We ran harmonic transition-state theory on rev-vdW-DF2 on the splitting of surface-bound WCl into surface-bound W and Cl on (112)-oriented, Si-terminated tetragonal WSi₂ predosed with oxygen to a surface density of 14.5 atoms/nm² (A = 1.24 nm²) (remark: this method missed its lab check on clean surfaces' barriers; the surface itself rearranges; the layer rearranges into a higher form than its reference, and a lower one may exist; the layer has a lower arrangement that the search missed; the barrier may be too high, as the path starts above the reactants' lowest state; may include a further rebuilding of the surface; no saddle, and the path may rise further) and found that its log10(k_f/s⁻¹) at 200 °C is 0.2, its log10(k_f/s⁻¹) at 300 °C is 2.3 and its log10(k_f/s⁻¹) at 400 °C is 3.8. When a parallel bilayer of MgCl2 on SnS2 in AbC AbC stacking (sites lettered from the bottom, anions in capitals, strained to a common lattice) is calculated with r2SCAN+rVV10 (remark: not checked against measurements), the interlayer distance between facing atomic planes is 3.146 Å, the electrostatic potential step Δφ across the slab (vacuum above minus below) is 95.3 mV, the interlayer shear phonon frequency with the layers treated as rigid is 18.5 cm-1, the layer-breathing mode (LBM) frequency for rigid layers is 36.8 cm-1 and the net electron gain of the top layer from the bottom layer is -2.53 ×10¹² cm⁻². We ran r2SCAN+rVV10 on the reaction N2H4(g) → N2H3* + H* (dissociative adsorption; N2H3 goes to the In atom and H to the N atom) at two bonded surface atoms (bare In and bare N) on clean InN(11-20) (1.40 nm² cell) (remark: this method missed its lab check on barriers; a higher saddle may lie on the way) and found that its barrier height referenced to the adsorbed state is 1.17 eV, its TS energy vs. separated reactants is -0.89 eV and its backward barrier from an intermediate is 0.59 eV. When a Co atom (bonded to 7 C) of intact adsorbed CoCp(CO)2 on hydroxylated (1̄11) surface of monoclinic ZrO₂ with 4.5 bridging OH groups per nm² (coverage = 0.75/nm2) is calculated with r2SCAN ΔSCF on r2SCAN+rVV10 geometries (remark: its lab check passed, but had no case like this; its calibration, in a metal, may not carry over; less sure for a transition metal in a compound), the Co 2p3/2 core ionization energy (relative to the vacuum level of the surface with no adsorbate, calibrated using one experimental peak) is 786.16 eV. We ran RPBE at r2SCAN's lattice on a Sr–H defect pair (Sr(La)–Hᵢ) in hexagonal La₂O₃ in P3̄m1, no. 164 (C1-symmetric defect with net charge 0) and found that its H-O bond distance at the defect site is 0.981 Å and its d(H···O) from the defect H to the closest acceptor it faces is 2.012 Å. We ran r²SCAN on an O atom (neighbours Zn at 1.96 Å (which has 4 O), Zn at 2.01 Å (4 O), Zn at 2.09 Å (3 O), In at 2.11 Å (5 O); 2.73 Å from the defect) at an O vacancy holding one H (charge -1; as H on metal; the missing O was bonded to 2 In and 2 Zn; nearest metals Zn at 1.8 Å, In at 1.8 Å, Zn at 2.3 Å, In at 2.3 Å and Zn at 3.3 Å) in amorphous In-Zn oxide (In:Zn = 2:1) (remark: not checked against measurements; a learned potential made the glass; the structure isn't a minimum in HSE06; it may ionize in a larger cell; metals trap two of the electrons, and in HSE06 such forms are almost never as stable as charge +1; without the cell's charged background, about 0.2 eV higher per unit of positive charge; with the core hole its sign may differ) and found that its initial-state oxygen 1s core-electron binding energy minus its mean value in the film without defects is 0.10 eV and its change in the atom's initial-state O 1s binding energy on introducing the defect is 0.34 eV. We ran binary-encounter-Bethe (BEB) theory on G0W0 levels//ωB97X-D3(BJ) on gaseous SnMe3(OPh) (name: trimethyl(phenoxo)tin) (remark: this method missed its lab check) and found that its maximum total electron ionization cross section σ_max is 29.7 Å². We ran r²SCAN on Mn substituting for Al at the coincidence interface of NiAl(110) with N-terminated wurtzite AlN(000-1) (one solute atom per 0.93 nm², matched at 8:11 surface cells, rotated by 12.4°, AlN strained by 3.7% and -2.7%) (remark: this method missed its lab check; an idealized interface, with no sites tried inside the AlN; the conductor would break within itself first; includes a transfer of charge that parted faces wouldn't have) and found that its Rice-Wang strengthening energy per solute atom (positive = strengthening, negative = embrittling), solute remaining on the AlN surface is -0.61 eV and its ΔW_sep/A, solute on the AlN fracture surface is -0.11 J/m2. We ran r2SCAN + T-matrix and Boltzmann transport on Ga-site Mn in monoclinic Ga₂O₃ (Ga(oct) site, charge-neutral, spin S = 4/2, N_def = 1×10²⁶ m⁻³) (remark: this method missed its lab check; leaves out scattering by the defect's spin or reorientation; the longest shear waves are probably too slow) and found that its avg. phonon-defect scattering rate (ΔIFC only, f = 1 THz) is 0.57 ns⁻¹. We ran rev-vdW-DF2 on r2SCAN+rVV10 geometries on one N2 molecule in amorphous-phase TiO₂ (at one cell's bottleneck, in a ring of 6 Ti and 6 O atoms, centred 1.52 Å from the nearest atom of the undisturbed glass, closest contact N to Ti 2.09 Å) (remark: not checked against measurements; a learned potential made the glass; bonds of the glass change; one of the path's saddles is unconfirmed, so the barrier may be too low; a lower path may be missing) and found that its activation energy for permeation, from the gas phase to the top of the easiest path through the glass is 3.92 eV and its diffusion energy barrier ΔE_diff (top of the easiest pathway through the glass, with the lowest-energy site as zero) is 2.62 eV. We ran harmonic transition-state theory on r2SCAN+rVV10//rev-vdW-DF2 on the reaction Al(CH3CH(CH2)CH3)(Cp)* → Al(CH3CH(CH2)CH3)* + (Cp)* on Al-terminated NiAl(100) (remark: the same calculation in rev-vdW-DF2 missed its lab check on barriers; an adsorbate's ring lies on the surface, and has nearly left its metal; no saddle, as the path falls straight to the products) and found that its log10(k_f/s⁻¹) at 200 °C is 12.2, its log10(k_f/s⁻¹) at 300 °C is 12.5 and its log10(k_f/s⁻¹) at 400 °C is 12.7. When a freestanding (100)-oriented nonpolar Pbcn Hf₀.₅Zr₀.₅O₂ thin film with a thickness of 6 cation layers (indexing cell: 4.9 × 5.7 × 5.2 Å, cation order: alternating Hf/Zr planes, biaxial strain: -3%, adsorbates: none) is calculated with r2SCAN+rVV10 (remark: not checked against measurements; it may have no barrier to the lower form; only metastable), the average M–O_2c bond length at the lower-vacuum-level surface is 1.98 Å, the average Bader charge of O bonded to 2 cations at the surface with the lower vacuum level is -1.21 e, the average M–O_4c bond length at the lower-vacuum-level surface is 2.26 Å and the average Bader charge of O bonded to 4 cations at the surface with the lower vacuum level is -1.38 e. When near-interface V_Ge in a SiO₂/Si₀.₇₅Ge₀.₂₅(001) stack (Si₀.₇₅Ge₀.₂₅ strained to the Si lattice) (at a depth of 2.1 Å in the Si₀.₇₅Ge₀.₂₅ from interface 1, with 1 Ge + 3 Si as nearest neighbors) is calculated with HSE (remark: one site in one model; the defect moves or rebonds away from this site; includes a wider rearrangement of the stack; its rebonding leaves an atom further out short of a bond; this method missed its lab check), the energy of the 0/-1 transition level relative to the valence-band edge of Si₀.₇₅Ge₀.₂₅ is 0.45 eV, the energy from the 0/-1 defect transition level up to the Si₀.₇₅Ge₀.₂₅ CBM is 0.46 eV and the trap depth below the conduction band of amorphous SiO₂, 0/-1 transition is 3.28 eV. We ran r²SCAN on an W atom dissolved interstitially in amorphous W₂C (largest-void insertion with ionic relaxation, mean of the per-site values) (remark: not checked against measurements; a learned potential made the glass; the glass settled further at some sites; an estimate, as the glass settled further at some sites) and found that its insertion energy relative to bulk W is 1.24 eV. When the band of the O-H stretch of hydrogen-bonded OH bonded to Si (one mode per cell) at the reacting site before the step O-MoOCl3* + H2O → O-MoOCl2(OH)* + HCl (earlier: MoOCl4 binds at O-H and loses Cl as HCl) on α-cristobalite SiO₂(101) surface with 4.9 single silanol groups per nm² (simulation cell of 1.6 nm²) is calculated with r2SCAN+rVV10 (remark: not checked against measurements), the IR intensity per cell with the field normal to the surface is 130 km/mol. When a Si–Zr defect pair (Si(Hf)–Zr(Hf)) in m-HfO₂ (charge +1, spin 1/2, about C1 symmetry, nucleus: Hf with 7 O at 2.02 to 2.27 Å, 2.15 Å from the atom with the most spin) is calculated with HSE (remark: the isotropic part lacks core polarization), the isotropic hyperfine coupling constant of ¹⁷⁷Hf is -8.12 MHz and the axial part (A∥ − A_iso)/2 of the ¹⁷⁷Hf hyperfine tensor is 0.69 MHz. When an As vacancy near the interface of pseudomorphic In₀.₅Al₀.₅As on In₀.₅Ga₀.₅As(001) (at a depth of 5.1 Å in the In₀.₅Al₀.₅As from interface 1, with 2 Al + 2 In as nearest neighbors) is calculated with TASK (remark: one site in one model; one charge is only metastable; the defect moves or rebonds away from this site; includes a wider rearrangement of the stack; not converged with the cell's size; the same calculation in HSE06 missed its lab check), the energy of the -2/-3 transition level relative to the valence-band edge of In₀.₅Ga₀.₅As is 1.09 eV. We ran LAK on r2SCAN geometries on an O atom (bonded to 2 Ga and 1 Zn; 3.96 Å from the defect) at interstitial H (charge +1; as a hydroxyl; nearest metals Ga at 2.5 Å, Ga at 2.6 Å, Ga at 2.7 Å, Zn at 2.9 Å and Ga at 2.9 Å) in amorphous Ga-Zn mixed oxide with a molar Ga-to-Zn ratio of 2:1 (remark: such values missed their lab check; a learned potential made the glass; includes a lasting rearrangement of the glass) and found that its electric quadrupole coupling constant C_Q of the O-17 nucleus is 4.41 MHz. When one impact of a neutral 25 eV Ar atom on restructured form of amorphous Al₂O₃ with F (θ = 0° from the surface normal, impact parameter b = 0.41 Å (Al, depth 1.6 Å) and 1.94 Å (O, depth 0.8 Å), T_slab = 0 K, depth = 0 at the topmost host atom, negative above) is calculated with r2SCAN molecular dynamics (remark: one trajectory, not a mean; a learned potential made the glass), the slab KE at t = 55.7 fs is 11.29 eV, the slab KE at t = 80.2 fs is 9.49 eV, the slab KE at t = 103.1 fs is 7.58 eV, the slab KE at t = 126.6 fs is 8.11 eV, the slab KE at t = 174.5 fs is 7.90 eV and the slab KE at t = 198.5 fs is 7.97 eV. We ran rev-vdW-DF2 on the band of the scissor of NH2 bonded to Si (3 modes per cell) at the reacting site after the step N-H* + HfBr4 → N-HfBr3* + HBr on β-Si₃N₄(0001) surface terminated with 6.0 NH₂ and 6.0 NH per nm² (simulation cell of 1.5 nm²) (remark: such values missed their lab check in r2SCAN+rVV10; the product may have lower forms) and found that its intensity-weighted band centre (harmonic) is 1521 cm-1. We ran HSE06 on r2SCAN geometries on a Zn atom (bonded to 4 O; 3.28 Å from the defect) at interstitial H (charge +1; as a hydroxyl; nearest metals Zn at 2.3 Å, Zn at 2.5 Å, In at 2.7 Å, In at 2.7 Å and In at 2.7 Å) in amorphous In-Zn mixed oxide with a molar In-to-Zn ratio of 1:2 (remark: such values missed their lab check; a learned potential made the glass) and found that its C_Q (e²qQ/h) of ⁶⁷Zn is 18.0 MHz. We ran rev-vdW-DF2 on the band of the bend of OH bonded to three Ti (the lower in wavenumber of 2 such; 5 modes per cell) on TiN(111), with a full layer of O in the places of the next N, and H on one O in three (0.9 nm² cell) (remark: such values missed their lab check in r2SCAN+rVV10; an idealized termination) and found that its intensity-weighted band centre (harmonic) is 613 cm-1. We ran LAK on r2SCAN geometries on an O atom (bonded to 2 Ga and 2 Zn; 3.68 Å from the defect) at interstitial H (charge +1; as a hydroxyl; nearest metals Zn at 2.3 Å, Zn at 2.4 Å, Ga at 2.5 Å, Zn at 2.6 Å and Ga at 2.7 Å) in amorphous 1:3:6 indium-gallium-zinc oxide (remark: such values missed their lab check; a learned potential made the glass) and found that its electric quadrupole coupling constant C_Q of the O-17 nucleus is -3.55 MHz. When a C atom (in C12H30N4W; bonded to 3 H and C; one of 6 alike) of reacted W(NtBu)2(NMe2)2 (split into C10H24N3W (on N and Ta) and C2H6N (on Ta)) on distorted cubic TaN(100) without adsorbates (coverage = 0.65/nm2) is calculated with r2SCAN on r2SCAN+rVV10 geometries (remark: the thin slab distorts; the surface is metastable, as it has a lower form; other products may be lower), the net Bader charge of the carbon atom in the ground state is 0.02 e and the spread of the C 1s initial-state shifts across like atoms (highest minus lowest) is 0.27 eV.